## GeSb2Te4, neutral germanium vacancy in a sheet, 28-atom cell
r²SCAN results
separation of the outermost nuclei along the surface normal: 11.03 Å
mean outward relaxation of the nearest neighbours around the defect: -0.146 Å
largest displacement of a host atom: 0.258 Å

## ScIr6Si4 (P-6m2), neutral Ir vacancy (4-fold site), 33-atom cell
r²SCAN results
electronic density of states near the Fermi level (within about 0.4 eV): 0.317 states/eV per atom

## MgCdSe2 (R-3m), (11-20) surface plane, 3.9 Å film
LAK results
calculated minimum vertical band gap: 1.711 eV

## BaNi2SnSb (P4/nmm)
HSE results
remark: doubtful
electronic density of states near the Fermi level (within about 0.2 eV): 0.412 states/eV per atom

## TaNbMo2P4 (P3m1)
MACE-MPA-0 (machine-learned potential) results
formation energy from the elements: -0.79 eV per atom

## CdGa2GeO6 (C2/c), (001) surface plane, 5.2 Å film
GGA-PBEsol results
E_vac − E_CBM: 5.15 eV

## Zr5TiC6 (C2/m), (100) surface plane, 6.9 Å film
GGA-PBEsol results
electronic density of states near the Fermi level (within about 0.2 eV): 0.182 states/eV per atom

## Pd3Au2Al (C2/m), neutral aluminum vacancy, 36-atom cell
r²SCAN results
electronic density of states near the Fermi level (within about 0.4 eV): 0.294 states/eV per atom

## Ga3NP2 (I-4m2)
r²SCAN results
calculated band gap: 0.61 eV

## Zr4GaSnC2 (P-6m2), (11-20) surface plane, 6.6 Å film
HSE results
electronic density of states near the Fermi level (within about 0.2 eV): 0.526 states/eV per atom

## H2Ti6O13 (C2/m), neutral oxygen vacancy (site 4 of 7), 42-atom cell
HSE results
remark: doubtful: the cell isn't fully relaxed
calculated widest gap in the density of states around E_F: 2.772 eV
calculated energy separation between the highest filled and lowest empty states: 1.651 eV
total spin magnetic moment of the cell: 2 μ_B
maximum site-projected spin moment: 0.702 μ_B

## VIrCoGa (F-43m), neutral vanadium vacancy, 32-atom cell, from the pure elements
MACE-MPA-0 (machine-learned potential) results
E_f: 1.43 eV

## Ba3FeSb2O6 (P-3m1), (10-10) surface plane, 10.0 Å film
HSE results
remark: not the ground state; doubtful: the cells may be in different spin or electronic states, so their differences needn't come from the stated change
electronic density of states near the Fermi level (within about 0.2 eV): 0.182 states/eV per atom
spin polarisation of the electronic states near the Fermi level: -97.96 %

## chalcopyrite CuGaSe2 (I-42d)
HSE03 results
calculated widest gap in the density of states around E_F: 1.165 eV
calculated energy separation between the highest filled and lowest empty states: 1.165 eV
measured: band gap 1.68 eV (chalcopyrite, 300 K)

## LuAlO3 (Imma), Cd substituting for Al, 1 in 8
LDA results
remark: doubtful: the moment doesn't fit the electron count, so bands are partly filled on this k-mesh
total spin magnetic moment of the cell: 0.898 μ_B
maximum site-projected spin moment: 0.113 μ_B

## CsMnF4 (P4/n), substitutional nickel impurity at the manganese site, 1 in 4
PBEsol+DMFT results
largest local d moment surviving at long times in the paramagnet: 3.911 μ_B
largest instantaneous d-electron local moment: 3.966 μ_B

## α-NiMoO4, substitutional gold impurity at the molybdenum site (site 2 of 2), 1 in 4
r²SCAN results
total spin magnetic moment of the cell: 7 μ_B
maximum site-projected spin moment: 1.635 μ_B

## NiAuIn4 (P4/mmm), (101) surface plane, 14.6 Å film
HSE results
calculated band gap: 0.00 eV

## GaAl2BAs4 (R3m), neutral aluminum vacancy (site 1 of 2), 32-atom cell
PBEsol+D3 results
calculated energy separation between the highest filled and lowest empty states: 0.000 eV

## TiRh, (001)-oriented film, about 8 Å thick, with Au for the outermost Rh
GGA-PBEsol results
workfunction: 4.47 eV

## damiaoite (PtIn2), substitutional silicon impurity at the indium site, 1 in 16
HSE results
substitutional energy: 0.56 eV

## Sr2ZrTiO6 (C2/m), substitutional silver impurity at the strontium site, 1 in 6
sX-LDA results
calculated widest gap in the density of states around E_F: 2.330 eV
calculated energy separation between the highest filled and lowest empty states: 1.186 eV
total spin magnetic moment of the cell: 1 μ_B
maximum site-projected spin moment: 0.250 μ_B

## W2Ir3Zn (P4/mmm), neutral N interstitial, 24-atom cell
r²SCAN results
electronic density of states near the Fermi level (within about 0.4 eV): 0.428 states/eV per atom

## MgCd7SSe7 (P3m1), neutral Se vacancy (site 4 of 7), 48-atom cell
r2SCAN+rVV10 results
calculated widest gap in the density of states around E_F: 1.403 eV
calculated energy separation between the highest filled and lowest empty states: 1.403 eV